Relaxed structures from a DFT study of these cases:
- an O vacancy with added NH near the interface of Al2O3 on Al0.25Ga0.75N(0001)
- an O vacancy near the interface of Al2O3 on Al0.25Ga0.75N(0001)

They can include metastable forms and reference structures, such as a clean host or a free molecule. Learned potentials proposed many of the starting structures, and made any amorphous part.

A periodic cell (Al71Ga56H5N76O78, charge +2), relaxed in r2SCAN:
286
Lattice="11.4785 0 0 -0.4415 11.47 0 -0.3357 -0.4538 23.5157" pbc="T T T"
N 3.49 0.877 0.024
N 5.573 3.169 0.044
N 2.524 3.994 0.133
N 10.942 4.789 0.13
N 7.836 5.488 0.074
N 0.801 10.08 0.07
N 0.351 1.672 0.205
N 8.716 2.39 0.161
N 4.707 6.284 0.216
N 6.915 8.583 0.197
N 6.532 0.151 0.33
N 1.729 7.072 0.29
N 10.033 7.836 0.342
N 3.944 9.317 0.266
N 9.109 10.911 0.344
Al 5.172 1.447 0.735
Ga 2.176 2.169 0.727
Ga 7.343 3.711 0.694
Ga 10.47 2.995 0.756
Ga 4.317 4.453 0.775
Ga 1.214 5.245 0.817
Ga 9.562 5.992 0.822
Ga 6.535 6.754 0.794
Ga 2.561 10.613 0.769
Ga 10.953 11.328 0.816
Al 8.278 0.709 0.892
Al 3.478 7.563 0.859
Ga 0.349 8.342 0.862
Ga 8.659 9.084 0.915
Al 5.661 9.824 0.874
N 5.164 1.373 2.683
N 2.144 2.15 2.704
N 10.507 2.953 2.711
N 7.389 3.709 2.697
N 4.306 4.472 2.737
N 3.387 7.544 2.749
N 2.545 10.649 2.733
N 8.232 0.664 2.775
N 1.229 5.288 2.77
N 9.601 5.998 2.779
N 6.513 6.781 2.757
N 0.382 8.289 2.807
N 8.711 9.072 2.837
N 5.653 9.871 2.767
N 10.939 11.352 2.762
Al 6.494 0.164 3.348
Al 3.433 0.914 3.338
Ga 5.629 3.173 3.319
Ga 2.535 3.956 3.342
Ga 0.356 1.681 3.354
Ga 8.728 2.457 3.353
Ga 10.94 4.728 3.382
Ga 7.823 5.48 3.362
Ga 4.738 6.263 3.356
Al 1.67 7.027 3.382
Ga 10.059 7.789 3.391
Ga 6.942 8.559 3.419
Ga 3.86 9.347 3.356
Ga 0.8 10.097 3.401
Ga 9.156 10.873 3.4
N 6.512 0.146 5.26
N 3.394 0.87 5.259
N 0.301 1.698 5.318
N 8.778 2.448 5.318
N 5.635 3.184 5.284
N 2.528 3.95 5.3
N 10.917 4.682 5.348
N 7.803 5.512 5.327
N 4.78 6.286 5.325
N 1.653 7.014 5.286
N 3.836 9.365 5.322
N 10.022 7.815 5.355
N 6.979 8.529 5.397
N 0.818 10.101 5.353
N 9.164 10.807 5.366
Ga 8.28 0.656 5.92
Ga 5.16 1.401 5.896
Ga 2.086 2.164 5.939
Al 10.497 2.934 5.947
Ga 7.406 3.695 5.908
Ga 4.303 4.47 5.878
Ga 1.211 5.23 5.946
Ga 9.601 5.997 5.921
Al 6.516 6.759 5.896
Ga 3.414 7.558 5.916
Ga 0.337 8.305 5.94
Al 8.729 9.059 5.938
Ga 5.621 9.844 5.918
Al 2.54 10.61 5.929
Ga 11.385 -0.104 5.957
N 4.253 4.45 7.827
N 6.515 6.742 7.818
N 2.562 10.577 7.835
N -0.066 -0.078 7.922
N 8.281 0.676 7.883
N 5.149 1.403 7.852
N 2.048 2.195 7.923
N 10.493 2.882 7.867
N 7.429 3.652 7.87
N 1.24 5.201 7.933
N 9.61 5.982 7.876
N 3.421 7.6 7.88
N 0.33 8.292 7.897
N 8.723 9.059 7.885
N 5.596 9.827 7.927
Ga 6.94 8.533 8.316
Ga 5.615 3.193 8.421
Ga 7.847 5.456 8.447
Ga 4.715 6.248 8.385
Ga 6.506 0.181 8.502
Ga 3.383 0.894 8.511
Al 0.324 1.664 8.538
Al 8.75 2.413 8.46
Al 2.55 3.934 8.468
Ga 10.904 4.691 8.512
Ga 1.661 7.027 8.501
Ga 10.057 7.752 8.524
Al 3.839 9.353 8.488
Ga 0.798 10.071 8.538
Ga 9.191 10.876 8.498
N 4.71 6.224 10.309
N 8.785 2.425 10.352
N 5.589 3.237 10.366
N 2.622 3.948 10.385
N 7.821 5.449 10.402
N 3.847 9.41 10.383
N 9.222 10.89 10.436
N 6.464 0.213 10.452
N 3.354 0.866 10.489
N 0.297 1.673 10.493
N 10.867 4.688 10.505
N 1.687 7.014 10.481
N 10.05 7.734 10.475
N 0.834 10.026 10.507
Ga 7.398 3.626 10.899
Al 4.339 4.496 10.95
Ga 1.228 5.19 10.9
Ga 3.481 7.596 10.943
N 6.931 8.701 10.911
Ga 5.104 1.489 11.026
Ga 6.432 6.576 10.979
Ga 8.829 9.142 11.038
Ga 8.281 0.657 11.081
Ga 2.07 2.203 11.069
Al 10.457 2.914 11.053
Al 5.528 9.989 11.056
Al 2.527 10.584 11.131
Ga -0.051 -0.172 11.181
Ga 9.52 5.99 11.181
Ga 0.342 8.241 11.15
N 6.714 7.848 12.286
H 8.295 0.639 12.615
O 7.326 3.352 12.746
O 4.757 4.768 12.705
O 1.246 5.023 12.747
O 3.891 7.519 12.752
O 9.219 9.061 12.84
O 5.229 10.102 12.768
O 4.72 2.007 12.855
O 10.409 2.993 12.88
O 2.538 10.776 12.917
O 1.863 2.43 12.995
O 8.903 6.153 13.015
O -0.225 10.809 12.996
O 0.269 7.9 13.062
Al 8.254 7.782 13.497
Al 5.687 3.346 13.62
Al 5.323 8.466 13.578
Al 8.763 2.871 13.75
Al 0.52 3.594 13.671
Al 3.901 6.022 13.683
Al 0.841 6.399 13.81
Al 4.064 10.834 13.931
Al 3.308 2.186 13.993
Al 10.677 9.271 13.959
Al 1.592 -0.264 14.174
O -0.391 5.347 14.544
O 8.71 1.312 14.631
H 6.064 6.075 14.624
O 2.44 6.238 14.668
O 5.267 6.665 14.676
O 7.003 8.56 14.729
O 4.133 3.577 14.822
Al 9.313 5.743 14.791
O 5.572 0.42 14.88
O 4.271 9.285 14.874
O 3.164 0.653 14.955
O 8.968 4.005 15.035
O 9.6 7.621 14.989
O 0.491 0.854 15.082
O 6.668 2.923 15.093
O 0.767 9.689 15.112
O 9.539 10.249 15.119
Al 10.213 0.506 15.253
O 0.877 3.402 15.405
Al 7.076 1.106 15.466
O 7.431 5.882 15.543
Al 8.079 9.608 15.822
Al 6.685 7.39 16.147
Al 7.476 4.13 16.212
Al -0.135 4.764 16.312
Al 4.578 0.789 16.41
Al 2.321 6.392 16.446
O 7.29 11.026 16.419
Al 0.575 1.975 16.581
Al 4.325 3.887 16.584
Al 4.034 9.061 16.58
O 2.519 8.137 16.732
O 10.329 1.33 16.777
O 9.703 5.704 16.779
O 0.668 6.238 16.776
Al 1.003 9.168 16.777
Al 9.731 7.486 16.918
O 8.055 8.241 16.986
O 6.2 1.376 17.082
O 3.816 2.282 17.119
O 5.91 4.424 17.231
O 5.309 7.907 17.175
O 3.235 5.141 17.267
O 10.822 8.837 17.296
O 3.982 10.685 17.307
O -0.191 3.454 17.552
O 8.492 3.712 17.665
Al 7.195 0.297 17.963
O 1.531 1.35 18.006
Al 9.621 2.403 17.97
O 1.582 9.836 18.365
Al 9.073 5.26 18.563
O 8.514 1.123 18.668
Al 3.264 2.246 18.817
O 9.742 7.129 18.827
Al 5.067 7.576 18.946
Al 10.289 9.248 18.982
Al 1.536 -0.061 19.118
Al 5.88 4.542 19.067
O 5.915 10.71 19.099
O 2.106 3.613 19.202
O 3.752 8.738 19.218
O 8.687 10.036 19.214
Al 4.099 10.583 19.244
O -0.621 10.953 19.187
Al 0.282 3.399 19.348
Al 2.918 5.235 19.264
O 4.638 5.918 19.284
O 1.675 6.576 19.315
O 3.41 0.537 19.474
O 10.577 2.086 19.487
O 4.779 3.188 19.527
O 10.638 4.868 19.481
Al 1.948 8.382 19.518
Al 9.865 0.416 19.592
O 7.521 5.134 19.565
Al -0.189 6.592 19.706
Al 7.119 9.607 19.739
O 6.506 8.012 19.776
O 0.121 8.443 19.948
O 1.589 -0.345 21.028
O 6.708 1.993 21.216
O 0.545 3.557 21.221
O 3.032 5.054 21.179
O 3.982 10.521 21.193
O 9.296 0.529 21.308
O 2.055 8.582 21.336
O 3.393 2.208 21.434
Al 5.218 2.845 21.425
O 5.783 4.678 21.411
O 8.927 3.768 21.474
Al 7.582 5.044 21.521
O 10.808 6.294 21.462
O 7.233 9.666 21.506
Al 3.181 0.378 21.567
O 8.013 6.84 21.604
O 4.823 7.556 21.584
O 10.019 9.195 21.625
Al 0.476 9.515 21.638
Al 10.582 4.469 21.739
Al 8.323 2.036 21.782
Al 2.233 3.563 21.77
Al 6.621 7.985 21.767
Al 4.462 5.811 21.869
Al 3.668 8.916 21.922
Al 9.62 7.461 22.033
Al 8.745 10.392 22.041
H 0.007 1.191 22.699
H 6.227 -0.324 22.82
H 1.359 6.639 22.785

A periodic cell (Al71Ga56H5N76O78, charge +1, net moment 1 μB), relaxed in r2SCAN:
286
Lattice="11.4785 0 0 -0.4415 11.47 0 -0.3357 -0.4538 23.5157" pbc="T T T"
N 3.494 0.892 0.011
N 5.582 3.181 0.038
N 2.535 3.997 0.115
N 10.957 4.794 0.12
N 7.853 5.497 0.075
N 0.8 10.096 0.061
N 0.358 1.683 0.201
N 8.729 2.401 0.163
N 4.714 6.293 0.211
N 6.922 8.595 0.188
N 6.539 0.167 0.319
N 1.739 7.084 0.278
N 10.046 7.846 0.328
N 3.95 9.334 0.255
N 9.114 10.923 0.332
Al 5.177 1.458 0.73
Ga 2.181 2.179 0.727
Ga 7.358 3.723 0.699
Ga 10.482 3.007 0.76
Ga 4.323 4.468 0.771
Ga 1.228 5.256 0.805
Ga 9.58 6.003 0.817
Ga 6.545 6.766 0.787
Al 3.489 7.578 0.849
Ga 2.565 10.627 0.76
Ga 10.956 11.341 0.811
Al 8.285 0.721 0.888
Ga 0.359 8.356 0.853
Ga 8.669 9.092 0.903
Al 5.667 9.84 0.864
N 5.172 1.395 2.674
N 2.154 2.169 2.702
N 10.517 2.97 2.712
N 7.399 3.727 2.694
N 4.317 4.49 2.728
N 6.525 6.8 2.741
N 3.399 7.563 2.736
N 2.552 10.672 2.722
N 8.241 0.684 2.767
N 1.243 5.305 2.758
N 9.615 6.015 2.77
N 0.396 8.309 2.795
N 8.725 9.093 2.82
N 5.661 9.895 2.751
N 10.948 11.373 2.755
Al 6.503 0.185 3.345
Al 3.444 0.934 3.338
Ga 5.639 3.193 3.323
Ga 2.549 3.976 3.343
Ga 3.87 9.367 3.349
Ga 0.367 1.698 3.357
Ga 8.737 2.476 3.358
Ga 10.954 4.747 3.381
Ga 7.834 5.504 3.361
Ga 4.753 6.285 3.352
Al 1.684 7.047 3.375
Ga 10.071 7.81 3.382
Ga 6.952 8.582 3.409
Ga 0.81 10.118 3.397
Ga 9.164 10.893 3.397
N 6.524 0.18 5.249
N 3.409 0.897 5.258
N 0.316 1.722 5.319
N 8.787 2.475 5.321
N 5.648 3.213 5.283
N 2.546 3.976 5.297
N 10.932 4.704 5.342
N 7.814 5.544 5.317
N 4.798 6.315 5.311
N 1.667 7.037 5.274
N 10.038 7.842 5.335
N 3.843 9.39 5.303
N 0.829 10.129 5.346
N 6.992 8.564 5.363
N 9.174 10.84 5.354
Ga 8.288 0.681 5.928
Ga 5.178 1.43 5.905
Ga 2.102 2.192 5.943
Al 10.508 2.958 5.949
Ga 7.418 3.732 5.916
Ga 4.322 4.507 5.885
Ga 1.228 5.256 5.945
Ga 9.613 6.027 5.911
Al 6.532 6.807 5.908
Ga 3.432 7.583 5.912
Ga 0.35 8.328 5.934
Al 8.738 9.087 5.932
Ga 5.635 9.869 5.916
Al 2.554 10.633 5.926
Ga -0.086 -0.082 5.961
N 4.274 4.494 7.827
N 6.538 6.809 7.799
N 8.759 9.1 7.835
N 2.572 10.608 7.831
N -0.055 -0.051 7.928
N 8.29 0.706 7.9
N 5.166 1.444 7.864
N 2.064 2.228 7.927
N 10.501 2.904 7.867
N 7.443 3.694 7.876
N 1.26 5.227 7.924
N 9.63 6.015 7.853
N 3.438 7.627 7.867
N 0.353 8.319 7.887
N 5.59 9.879 7.873
Ga 5.628 3.24 8.435
Ga 7.854 5.524 8.445
Ga 4.758 6.298 8.407
Ga 6.967 8.619 8.438
Ga 6.507 0.192 8.503
Ga 3.398 0.922 8.51
Al 0.338 1.69 8.539
Al 8.754 2.449 8.463
Al 2.579 3.971 8.474
Ga 10.917 4.725 8.494
Ga 1.686 7.055 8.498
Ga 10.066 7.791 8.501
Al 3.859 9.377 8.473
Ga 0.813 10.095 8.535
Ga 9.2 10.884 8.498
N 4.767 6.276 10.325
N 8.779 2.47 10.374
N 5.6 3.276 10.381
N 2.658 3.983 10.389
N 7.837 5.533 10.386
N 6.948 8.707 10.38
N 3.861 9.415 10.376
N 6.466 0.207 10.495
N 3.371 0.89 10.488
N 0.311 1.684 10.497
N 10.89 4.7 10.467
N 1.698 7.035 10.474
N 10.069 7.756 10.454
N 0.855 10.048 10.509
N 9.223 10.884 10.469
Ga 7.397 3.735 10.885
Ga 1.244 5.209 10.878
Ga 6.52 6.867 10.92
Ga 5.12 1.521 11.028
Al 10.479 2.942 11.03
Al 4.378 4.57 10.991
Ga 3.499 7.591 10.976
Ga 8.758 9.095 10.996
Al 5.599 9.897 10.99
Ga 8.288 0.678 11.057
Ga 2.092 2.237 11.06
Ga 0.348 8.256 11.134
Al 2.558 10.599 11.112
Ga -0.044 -0.176 11.185
Ga 9.553 6.002 11.168
O 7.321 3.432 12.744
O 1.181 5.017 12.715
O 5.361 9.871 12.737
O 4.706 4.754 12.778
N 6.604 7.164 12.756
O 3.812 7.478 12.797
O 9.084 8.97 12.824
O 4.746 2.015 12.855
O 10.422 3.025 12.86
O 2.599 10.785 12.919
O 1.886 2.442 12.987
O 9.081 6.071 13.025
O 0.242 7.891 13.049
O -0.252 10.746 13.004
H 6.491 6.232 13.148
H 8.529 0.683 13.354
Al 5.68 3.372 13.639
Al 8.223 7.639 13.571
Al 8.778 2.992 13.681
Al 0.545 3.595 13.666
Al 5.312 8.259 13.704
Al 3.941 6.037 13.817
Al 0.838 6.388 13.784
Al 4.174 10.683 13.822
Al 10.601 9.186 13.943
Al 3.323 2.153 13.99
O 8.702 1.165 14.243
Al 1.161 11.151 14.192
O -0.339 5.355 14.616
O 2.382 6.155 14.689
O 5.481 0.384 14.817
Al 9.364 5.701 14.832
O 6.962 8.571 14.768
O 4.201 3.477 14.882
O 5.081 6.746 14.938
O 4.239 9.276 14.871
O 3.054 0.711 15.028
O 0.455 0.805 15.038
O 9.605 7.601 14.99
O 6.779 2.845 15.069
O 9.053 3.928 15.082
O 0.741 9.652 15.127
O 9.465 10.188 15.102
Al 10.23 0.414 15.171
O 0.886 3.363 15.393
Al 6.93 1.069 15.468
O 7.516 5.831 15.514
Al 7.992 9.556 15.849
Al 6.507 7.232 16.013
Al 7.505 4.129 16.204
Al -0.095 4.739 16.343
O 7.285 11.089 16.347
Al 4.41 0.749 16.389
Al 0.528 1.939 16.513
Al 2.338 6.352 16.455
O 10.16 1.422 16.566
Al 4.324 3.85 16.623
Al 4.017 9.011 16.564
O 2.497 8.101 16.737
O 9.741 5.696 16.805
Al 0.981 9.128 16.79
O 0.728 6.138 16.931
Al 9.647 7.48 16.925
O 7.984 8.181 16.981
O 6.08 1.318 17.056
O 3.772 2.272 17.204
O 5.929 4.39 17.226
O 5.309 7.941 17.226
O 3.26 5.116 17.307
O 10.793 8.796 17.304
O 3.919 10.643 17.294
O -0.207 3.396 17.538
O 8.482 3.715 17.683
Al 7.145 0.296 17.933
O 1.386 1.23 17.901
Al 9.603 2.39 17.925
O 1.561 9.801 18.378
O 8.494 1.096 18.614
Al 9.087 5.253 18.569
Al 3.397 2.273 18.941
O 9.721 7.112 18.858
Al 5.064 7.575 18.953
Al 10.258 9.198 18.995
Al 1.493 -0.078 19.078
Al 5.918 4.558 19.059
O 5.884 10.697 19.066
O 2.128 3.561 19.221
O 8.653 10.018 19.184
Al 4.058 10.56 19.212
O -0.657 10.904 19.209
Al 0.285 3.343 19.325
Al 2.921 5.222 19.257
O 4.656 5.906 19.3
O 3.735 8.72 19.258
O 3.377 0.53 19.445
O 10.551 2.046 19.445
O 1.693 6.558 19.374
O 10.659 4.836 19.474
Al 1.937 8.364 19.536
Al 9.83 0.386 19.57
O 4.865 3.188 19.561
O 7.54 5.138 19.582
Al -0.176 6.564 19.691
Al 7.09 9.604 19.727
O 6.493 8.006 19.808
O 0.112 8.413 19.953
O 1.573 -0.335 21.015
O 6.723 1.975 21.233
O 0.541 3.51 21.21
O 3.05 5.03 21.174
O 3.97 10.531 21.175
O 9.285 0.526 21.29
O 3.412 2.203 21.387
O 5.803 4.685 21.44
O 2.04 8.595 21.35
Al 5.258 2.856 21.471
O 8.936 3.764 21.472
Al 7.597 5.053 21.531
O 10.809 6.275 21.452
O 7.219 9.682 21.495
Al 3.169 0.372 21.553
O 8.017 6.848 21.61
O 4.814 7.557 21.594
O 10.008 9.196 21.608
Al 0.465 9.528 21.629
Al 10.595 4.455 21.724
Al 8.338 2.037 21.787
Al 2.235 3.549 21.751
Al 6.619 7.992 21.761
Al 4.468 5.811 21.863
Al 3.664 8.923 21.907
Al 9.63 7.456 22.018
Al 8.736 10.394 22.032
H 0.017 1.206 22.695
H 6.237 -0.303 22.809
H 1.369 6.654 22.772

A periodic cell (Al71Ga56H5N76O78, charge +1, net moment 1 μB), relaxed in r2SCAN:
286
Lattice="11.4785 0 0 -0.4415 11.47 0 -0.3357 -0.4538 23.5157" pbc="T T T"
N 3.493 0.882 0.022
N 5.577 3.177 0.038
N 2.527 3.998 0.131
N 10.946 4.793 0.123
N 7.84 5.494 0.065
N 0.802 10.087 0.066
N 0.355 1.679 0.201
N 8.72 2.397 0.156
N 4.711 6.29 0.207
N 6.918 8.59 0.186
N 6.535 0.161 0.32
N 1.733 7.078 0.282
N 10.038 7.841 0.331
N 3.948 9.323 0.259
N 9.113 10.918 0.336
Al 5.175 1.455 0.733
Ga 2.179 2.175 0.73
Ga 7.347 3.718 0.693
Ga 10.473 3.002 0.756
Ga 4.321 4.461 0.773
Ga 1.217 5.252 0.814
Ga 9.567 5.998 0.817
Ga 6.538 6.761 0.788
Ga 2.564 10.62 0.767
Ga 10.956 11.336 0.813
Al 8.281 0.717 0.887
Al 3.483 7.569 0.853
Ga 0.353 8.349 0.858
Ga 8.665 9.09 0.906
Al 5.665 9.834 0.867
N 5.167 1.387 2.676
N 2.148 2.162 2.703
N 10.51 2.963 2.708
N 7.393 3.721 2.691
N 4.311 4.484 2.731
N 6.518 6.793 2.741
N 3.392 7.553 2.739
N 2.548 10.661 2.726
N 8.235 0.677 2.764
N 1.233 5.298 2.764
N 9.605 6.008 2.769
N 0.388 8.3 2.798
N 8.718 9.085 2.822
N 5.656 9.886 2.752
N 10.944 11.365 2.755
Al 6.498 0.177 3.345
Al 3.438 0.925 3.338
Ga 5.633 3.186 3.322
Ga 2.542 3.969 3.344
Ga 0.36 1.692 3.357
Ga 8.73 2.469 3.356
Ga 10.944 4.739 3.382
Ga 7.826 5.496 3.362
Ga 4.747 6.277 3.356
Al 1.676 7.039 3.379
Ga 10.063 7.801 3.386
Ga 6.946 8.573 3.411
Ga 3.865 9.358 3.352
Ga 0.803 10.109 3.4
Ga 9.158 10.885 3.397
N 6.516 0.166 5.247
N 3.4 0.886 5.256
N 0.307 1.713 5.316
N 8.78 2.465 5.316
N 5.64 3.202 5.281
N 2.537 3.966 5.298
N 10.922 4.696 5.343
N 7.806 5.534 5.318
N 4.79 6.304 5.315
N 1.658 7.027 5.277
N 10.028 7.83 5.339
N 3.836 9.379 5.305
N 0.821 10.117 5.348
N 6.984 8.551 5.364
N 9.167 10.827 5.352
Ga 8.281 0.67 5.925
Ga 5.17 1.417 5.9
Ga 2.093 2.18 5.941
Al 10.5 2.949 5.948
Ga 7.411 3.72 5.913
Ga 4.314 4.494 5.885
Ga 1.216 5.245 5.947
Ga 9.604 6.016 5.919
Al 6.526 6.795 5.91
Ga 3.422 7.573 5.912
Ga 0.34 8.318 5.937
Al 8.728 9.075 5.935
Ga 5.629 9.856 5.919
Al 2.546 10.622 5.926
Ga 11.384 -0.091 5.96
N 4.265 4.478 7.829
N 6.53 6.793 7.803
N 8.744 9.084 7.839
N 2.563 10.595 7.829
N -0.063 -0.061 7.923
N 8.282 0.693 7.888
N 5.156 1.427 7.854
N 2.054 2.214 7.923
N 10.495 2.896 7.864
N 7.437 3.68 7.869
N 1.246 5.215 7.927
N 9.619 6 7.865
N 3.425 7.614 7.867
N 0.339 8.306 7.89
N 5.584 9.859 7.876
Ga 5.625 3.217 8.426
Ga 4.747 6.285 8.394
Ga 6.957 8.599 8.446
Ga 6.501 0.18 8.501
Ga 3.391 0.909 8.507
Al 0.327 1.679 8.537
Al 8.749 2.434 8.463
Al 2.564 3.956 8.468
Ga 10.906 4.709 8.508
Ga 7.842 5.502 8.452
Ga 1.671 7.042 8.498
Ga 10.052 7.78 8.507
Al 3.85 9.366 8.471
Ga 0.804 10.085 8.532
Ga 9.19 10.874 8.499
N 4.747 6.26 10.313
N 8.78 2.45 10.354
N 5.6 3.248 10.369
N 2.64 3.966 10.384
N 7.819 5.503 10.399
N 6.934 8.687 10.406
N 3.849 9.401 10.374
N 9.212 10.876 10.449
N 6.459 0.193 10.468
N 3.361 0.876 10.486
N 0.3 1.678 10.493
N 10.878 4.691 10.494
N 1.683 7.021 10.477
N 10.052 7.747 10.463
N 0.845 10.037 10.504
Ga 7.402 3.69 10.899
Al 4.373 4.539 10.941
Ga 1.235 5.196 10.891
Ga 6.494 6.805 10.931
Ga 5.118 1.494 11.022
Al 10.459 2.924 11.047
Ga 3.485 7.584 10.956
Ga 8.752 9.102 11.004
Al 5.583 9.902 10.993
Ga 8.278 0.67 11.069
Ga 2.08 2.218 11.057
Ga 0.334 8.25 11.131
Al 2.547 10.587 11.117
Ga -0.06 -0.18 11.169
Ga 9.529 5.997 11.172
H 8.303 0.683 12.605
O 7.326 3.368 12.746
O 4.718 4.738 12.712
O 1.232 5.022 12.744
N 6.606 7.382 12.688
O 5.304 9.916 12.739
O 3.797 7.456 12.789
O 9.105 9.006 12.836
O 4.731 1.995 12.862
O 10.415 2.995 12.882
O 2.588 10.774 12.918
O 1.868 2.43 12.989
O 9.021 6.115 13.028
O -0.225 10.773 12.987
O 0.232 7.901 13.056
Al 5.683 3.356 13.602
Al 8.233 7.688 13.583
Al 8.762 2.866 13.733
Al 0.531 3.582 13.673
Al 3.835 5.947 13.709
Al 5.271 8.315 13.657
Al 0.818 6.401 13.795
Al 10.628 9.259 13.923
Al 4.146 10.736 13.866
Al 3.313 2.176 13.986
Al 1.16 11.189 14.18
O 8.697 1.31 14.629
O -0.365 5.34 14.59
H 5.953 6.049 14.711
O 2.377 6.208 14.701
O 5.569 0.365 14.847
O 4.109 3.584 14.825
Al 9.344 5.708 14.802
O 5.13 6.587 14.807
O 6.974 8.575 14.839
O 4.244 9.244 14.88
O 3.13 0.686 14.988
O 8.956 3.986 15.038
O 9.588 7.596 15.013
O 0.468 0.836 15.062
O 6.643 2.915 15.09
O 0.773 9.681 15.118
O 9.523 10.23 15.108
Al 10.193 0.489 15.248
Al 7.056 1.093 15.448
O 0.878 3.379 15.411
O 7.42 5.887 15.558
Al 8.071 9.603 15.855
Al 7.465 4.122 16.206
Al 6.708 7.393 16.212
Al -0.117 4.743 16.334
Al 4.533 0.768 16.371
O 7.306 11.042 16.431
Al 2.302 6.374 16.471
Al 0.571 1.947 16.568
Al 4.321 3.881 16.583
Al 4.029 9.041 16.591
O 10.324 1.301 16.78
O 9.703 5.684 16.788
O 2.511 8.118 16.754
Al 1.006 9.17 16.78
O 0.666 6.198 16.876
Al 9.74 7.469 16.933
O 8.082 8.242 17.042
O 6.164 1.354 17.052
O 3.813 2.278 17.122
O 5.907 4.413 17.237
O 5.315 7.916 17.215
O 3.235 5.131 17.289
O 10.829 8.825 17.303
O 3.966 10.672 17.3
O -0.2 3.425 17.554
O 8.485 3.697 17.664
Al 7.175 0.311 17.956
O 1.524 1.335 17.998
Al 9.618 2.389 17.963
O 1.583 9.835 18.372
Al 9.077 5.242 18.563
O 8.499 1.123 18.672
Al 3.271 2.242 18.814
O 9.751 7.112 18.837
Al 5.062 7.577 18.974
Al 10.29 9.24 18.985
Al 1.532 -0.064 19.119
Al 5.883 4.538 19.068
O 5.907 10.713 19.093
O 2.105 3.599 19.207
O 3.748 8.739 19.233
O 8.689 10.036 19.22
Al 4.091 10.583 19.235
O -0.623 10.945 19.192
Al 0.281 3.377 19.348
Al 2.922 5.222 19.265
O 4.642 5.914 19.298
O 1.691 6.57 19.345
O 3.407 0.537 19.472
O 10.57 2.072 19.487
O 4.781 3.185 19.532
O 10.643 4.85 19.485
Al 1.947 8.379 19.523
Al 9.855 0.406 19.586
O 7.524 5.131 19.564
Al -0.176 6.577 19.698
Al 7.115 9.615 19.734
O 6.511 8.016 19.785
O 0.124 8.435 19.948
O 1.588 -0.341 21.028
O 6.709 1.991 21.214
O 0.545 3.541 21.223
O 3.037 5.042 21.18
O 3.983 10.526 21.191
O 9.294 0.529 21.304
O 2.054 8.589 21.34
O 3.397 2.205 21.436
Al 5.221 2.845 21.431
O 5.788 4.677 21.409
O 8.929 3.768 21.469
Al 7.586 5.046 21.521
O 10.814 6.289 21.456
O 7.232 9.675 21.501
Al 3.182 0.379 21.568
O 8.018 6.843 21.598
O 4.822 7.558 21.574
O 10.02 9.196 21.617
Al 0.477 9.52 21.638
Al 10.586 4.465 21.731
Al 8.325 2.038 21.778
Al 2.234 3.557 21.77
Al 6.626 7.99 21.763
Al 4.465 5.81 21.861
Al 3.67 8.921 21.917
Al 9.627 7.459 22.023
Al 8.746 10.394 22.036
H 0.013 1.201 22.695
H 6.229 -0.311 22.81
H 1.362 6.643 22.777
